{"compound": "CoPt₃GeSi₃", "space_group": "#6", "system": "external pressure of 5 GPa", "method": "DFT-PBEsol", "electronic DOS in a window of about ±0.2 eV centered on the Fermi energy [states/eV per atom]": 0.262}
{"compound": "ordered Zr₀.₅Ti₀.₅Te₂", "system": "nanosheet", "method": "WC", "remark": "doubtful", "electronic DOS in a window of about ±0.2 eV centered on the Fermi energy [states/eV per atom]": 0.340}
{"compound": "PdNiGe2", "space_group": "Pmn21", "system": "-1.2% uniaxial strain along [010]", "method": "DFT-PBE", "electronic DOS in a window of about ±0.2 eV centered on the Fermi energy [states/eV per atom]": 0.308}
{"compound": "Pt₆GeSi₂", "space_group": "#157", "system": "biaxial ε∥ = +2.25%, (0001) plane", "method": "r²SCAN+rVV10", "electronic DOS in a window of about ±0.2 eV centered on the Fermi energy [states/eV per atom]": 0.167, "E_strained − E_unstrained [meV/atom]": 8.067, "average in-plane normal stress (+ tensile, − compressive) [GPa]": 3.745}
{"compound": "HgPtSi", "space_group": "#216", "method": "AM05", "electronic DOS in a window of about ±0.2 eV centered on the Fermi energy [states/eV per atom]": 0.481, "Fermi-surface average of vF [10⁵ m/s]": 8.321}
{"compound": "TaTiGe₄", "space_group": "#22", "method": "DFT (LDA)", "electronic DOS in a window of about ±0.2 eV centered on the Fermi energy [states/eV per atom]": 0.347}
{"compound": "YFeSi", "space_group": "P4/nmm", "method": "DFT-PBEsol", "electronic DOS in a window of about ±0.2 eV centered on the Fermi energy [states/eV per atom]": 0.897}
{"compound": "AuNiMn₂As₂", "space_group": "#160", "method": "revPBE", "electronic DOS in a window of about ±0.2 eV centered on the Fermi energy [states/eV per atom]": 0.236, "spin polarization near EF [%]": 69.17, "largest single-site spin moment (m_max) [Bohr magnetons]": 3.955}
{"compound": "ReNbS₂Se₂", "space_group": "#160", "system": "biaxial ε∥ = +3%, (0001) plane", "method": "revTPSS", "remark": "doubtful: the average over energy may be far from the value at the Fermi level itself, and can even change the other way", "electronic DOS in a window of about ±0.2 eV centered on the Fermi energy [states/eV per atom]": 0.646}
{"compound": "WC-type tantalum carbide", "method": "DFT-PBEsol", "electronic DOS in a window of about ±0.2 eV centered on the Fermi energy [states/eV per atom]": 0.809, "Fermi-surface average of vF [10⁵ m/s]": 3.758, "G_VRH [GPa]": 146.6, "aggregate Young's modulus Y (VRH) [GPa]": 380.2, "E − E_rocksalt [meV/atom]": 422.6, "experimental value": "TaC (Fm-3m): shear modulus 221 GPa, Young's modulus 560 GPa"}
{"compound": "NiRhRu", "space_group": "#107", "method": "LAK", "electronic DOS in a window of about ±0.2 eV centered on the Fermi energy [states/eV per atom]": 1.176, "Fermi-surface average of vF [10⁵ m/s]": 3.894}
{"compound": "Ti3NbC4", "space_group": "P-43m", "system": "+2% uniaxial strain along [110]", "method": "DFT (LDA)", "electronic DOS in a window of about ±0.2 eV centered on the Fermi energy [states/eV per atom]": 0.411, "E_strained − E_unstrained [meV/atom]": 1.976, "σ (uniaxial, tension positive) [GPa]": 2.458}
{"compound": "AlB2-type VB2", "space_group": "P6/mmm", "system": "-2% biaxial strain in the (0001) plane", "method": "BLYP", "electronic DOS in a window of about ±0.2 eV centered on the Fermi energy [states/eV per atom]": 0.481, "Fermi-surface average of vF [10⁵ m/s]": 4.394, "E_strained − E_unstrained [meV/atom]": 14.16, "average in-plane normal stress (+ tensile, − compressive) [GPa]": -14.22}
{"compound": "iridium", "method": "DFT-r2SCAN", "electronic DOS in a window of about ±0.2 eV centered on the Fermi energy [states/eV per atom]": 0.893, "Fermi-surface average of vF [10⁵ m/s]": 8.037, "m.p. [K]": 2334, "experimental value": "melting point 2720 K (fcc)"}
{"compound": "ZrCu₂P₂", "space_group": "#164", "system": "biaxial ε∥ = +1.6%, (0001) plane", "method": "SCAN", "electronic DOS in a window of about ±0.2 eV centered on the Fermi energy [states/eV per atom]": 0.111}
{"compound": "AlB2-type titanium diboride", "method": "DFT-PBE", "electronic DOS in a window of about ±0.2 eV centered on the Fermi energy [states/eV per atom]": 0.131}
{"compound": "Sr2RuNbO6", "space_group": "C2/m", "system": "+0.8% biaxial strain in the (001) plane", "method": "DFT-PBEsol", "electronic DOS in a window of about ±0.2 eV centered on the Fermi energy [states/eV per atom]": 0.335, "spin polarization near EF [%]": -72.40, "largest single-site spin moment (m_max) [Bohr magnetons]": 0.748, "E_strained − E_unstrained [meV/atom]": 1.108, "average in-plane normal stress (+ tensile, − compressive) [GPa]": 2.003}
{"compound": "NiAs-type MoN", "space_group": "P63/mmc", "method": "DFT-PBEsol", "electronic DOS in a window of about ±0.2 eV centered on the Fermi energy [states/eV per atom]": 0.826, "Fermi-surface average of vF [10⁵ m/s]": 3.613}
{"compound": "ThSb2", "space_group": "P4/nmm", "method": "DFT-r2SCAN", "electronic DOS in a window of about ±0.2 eV centered on the Fermi energy [states/eV per atom]": 0.372}
{"compound": "ordered Ta₀.₆Nb₀.₄C", "space_group": "#12", "system": "biaxial ε∥ = -1.2%, (001) plane", "method": "SCAN", "electronic DOS in a window of about ±0.2 eV centered on the Fermi energy [states/eV per atom]": 0.314}
{"compound": "Ag3As", "space_group": "Pmm2", "system": "+2% biaxial strain in the (001) plane", "method": "rev-vdW-DF2", "electronic DOS in a window of about ±0.2 eV centered on the Fermi energy [states/eV per atom]": 0.314, "Fermi-surface average of vF [10⁵ m/s]": 7.014, "E_strained − E_unstrained [meV/atom]": 4.078, "average in-plane normal stress (+ tensile, − compressive) [GPa]": 1.777}
{"compound": "CsCl-type CdAg", "method": "DFT-PBE", "electronic DOS in a window of about ±0.2 eV centered on the Fermi energy [states/eV per atom]": 0.265, "Fermi-surface average of vF [10⁵ m/s]": 14.89, "G_VRH [GPa]": 16.96, "aggregate Young's modulus Y (VRH) [GPa]": 47.34, "C11 [GPa]": 78.89, "C12 [GPa]": 74.13}
{"compound": "RuNi₂Ge", "space_group": "#225", "method": "AM05", "electronic DOS in a window of about ±0.2 eV centered on the Fermi energy [states/eV per atom]": 1.372, "Fermi-surface average of vF [10⁵ m/s]": 1.636}
{"compound": "WVHf", "space_group": "#74", "method": "DFT-PBEsol", "electronic DOS in a window of about ±0.2 eV centered on the Fermi energy [states/eV per atom]": 1.224}
{"compound": "CuCa₂SbO₄", "space_group": "#123", "system": "external pressure of 5 GPa", "method": "DFT-PBE", "electronic DOS in a window of about ±0.2 eV centered on the Fermi energy [states/eV per atom]": 0.209}
{"compound": "PdCs₂F₄", "space_group": "#139", "system": "using the Cs₂CuF₄ cell parameters", "method": "DFT-PBEsol", "electronic DOS in a window of about ±0.2 eV centered on the Fermi energy [states/eV per atom]": 0.259}
{"compound": "CsCl-type RuZr", "system": "external pressure of 2 GPa", "method": "WC", "electronic DOS in a window of about ±0.2 eV centered on the Fermi energy [states/eV per atom]": 0.304}
{"compound": "SnNbS₂Se₂", "space_group": "#10", "method": "PBE+D3(BJ)", "electronic DOS in a window of about ±0.2 eV centered on the Fermi energy [states/eV per atom]": 0.461}
{"compound": "AlCo₂", "space_group": "#164", "method": "DFT-PBEsol", "electronic DOS in a window of about ±0.2 eV centered on the Fermi energy [states/eV per atom]": 1.073, "spin polarization near EF [%]": -51.20, "largest single-site spin moment (m_max) [Bohr magnetons]": 1.699}
{"compound": "WNbSe₃Te", "space_group": "#156", "system": "+1% uniaxial deformation along [11̄00]", "method": "rev-vdW-DF2", "electronic DOS in a window of about ±0.2 eV centered on the Fermi energy [states/eV per atom]": 0.540, "E_strained − E_unstrained [meV/atom]": 0.866, "σ (uniaxial, tension positive) [GPa]": 1.374}
{"compound": "Mn2Sb2O5", "space_group": "P-3m1", "method": "rev-vdW-DF2", "remark": "doubtful: the average over energy may be far from the value at the Fermi level itself, and can even change the other way", "electronic DOS in a window of about ±0.2 eV centered on the Fermi energy [states/eV per atom]": 0.120, "spin polarization near EF [%]": 68.00}
{"compound": "WPtSe₄", "space_group": "#10", "method": "rev-vdW-DF2", "electronic DOS in a window of about ±0.2 eV centered on the Fermi energy [states/eV per atom]": 0.544}